First-principles data

InSn(1 1 0) slab (I4_1/amd, No. 141), slab thickness = 6.9 Å | PET-OMat-S (machine-learned potential) | surface formation energy 0.27 J m-2
CoPSe (P21/c), (100) surface, 5.5 Å film | r2SCAN meta-GGA | surface formation energy 0.63 J m-2
Mo5Ir4Rh(1 1 0) slab (P4/mmm, No. 123), slab thickness = 7.7 Å | r2SCAN meta-GGA | surface formation energy 3.29 J m-2
IrSnSe (P21/c), (110) surface, 8.6 Å film | r2SCAN meta-GGA | surface formation energy 1.32 J m-2
Ir2Pd3(10-11) slab (R-3m, No. 166), slab thickness = 9.4 Å | GGA-PBEsol | surface formation energy 2.43 J m-2
vacancy-ordered double perovskite Rb2HfCl6(1 1 1) slab, slab thickness = 17.5 Å | HSE06 hybrid DFT | surface formation energy 0.05 J m-2
MnAlB(0 1 0) slab (C2/m, No. 12), slab thickness = 5.8 Å | PET-OMat-S (machine-learned potential) | surface formation energy 2.11 J m-2
Mn2AlSi(1 0 0) slab (I4/mmm, No. 139), slab thickness = 7.5 Å | HSE06 hybrid DFT (remark: doubtful: it includes the strain energy of another functional's geometry) | surface formation energy 0.88 J m-2
KCrS2 (P-3m1), (10-10) surface, 9.3 Å film | HSE12 (remark: doubtful: it includes the strain energy of another functional's geometry) | surface formation energy 0.49 J m-2
D011 NiAl3(0 0 1) slab, slab thickness = 7.2 Å | BEEF-vdW (remark: doubtful: it includes the strain energy of another functional's geometry) | surface formation energy 1.36 J m-2
Ga3AlBAs5(0 1 0) slab (Cm, No. 8), slab thickness = 5.8 Å | r²SCAN+D3(BJ) | surface formation energy 0.94 J m-2
Ti5MnRh4(1 1 0) slab (P4/mmm, No. 123), slab thickness = 4.2 Å | PET-OMat-S (machine-learned potential) | surface formation energy 1.89 J m-2
Hf2Ni2Au(1 0 0) slab (P4/mbm, No. 127), slab thickness = 10.4 Å | MS-PBEl (remark: doubtful: it includes the strain energy of another functional's geometry) | surface formation energy 2.15 J m-2
Rb2TcBr2I4 (C2/m), (001) surface, 12.6 Å film | r²SCAN+SOC (remark: doubtful: it includes the strain energy of another functional's geometry) | surface formation energy 0.08 J m-2
Sc3Ru2Ni (P4/mmm), (110) surface, 6.7 Å film | GGA-PBEsol | surface formation energy 2.06 J m-2
ScZr2Zn5 (I4/mmm), (100) surface, 4.4 Å film | HSE06 hybrid DFT (remark: doubtful: it includes the strain energy of another functional's geometry) | surface formation energy 1.50 J m-2
Cd2OS(1 1 0) slab (I-42d, No. 122), slab thickness = 5.8 Å | MS2 (remark: doubtful: it includes the strain energy of another functional's geometry) | surface formation energy 0.57 J m-2
Au2CuSn4(0 0 1) slab (C2/m, No. 12), slab thickness = 11.7 Å | r2SCAN meta-GGA | surface formation energy 0.57 J m-2
MgAuSb(1 1 0) slab (F-43m, No. 216), slab thickness = 9.1 Å | r²SCAN+D3(BJ) | surface formation energy 0.89 J m-2
body-centered cubic V(10-11) slab, slab thickness = 10.2 Å | rev-vdW-DF2 (remark: doubtful: it includes the strain energy of another functional's geometry) | surface formation energy 2.63 J m-2; vs experimental value: V (bcc, Im-3m): mean surface energy 2.5 J/m²
EuCuOSe(1 0 0) slab (P4/nmm, No. 129), slab thickness = 7.8 Å | GGA-PBEsol | surface formation energy 0.74 J m-2
BaZnGa(11-20) slab (P6_3/mmc, No. 194), slab thickness = 6.5 Å | rev-vdW-DF2 (remark: doubtful: it includes the strain energy of another functional's geometry) | surface formation energy 0.73 J m-2
Ti3Sn(0 1 0) slab (Cmcm, No. 63), slab thickness = 10.4 Å | GGA-PBEsol | surface formation energy 1.75 J m-2
Pd4Te (P-421c), (110) surface, 15.2 Å film | HSE06 hybrid DFT (remark: doubtful: it includes the strain energy of another functional's geometry) | surface formation energy 1.06 J m-2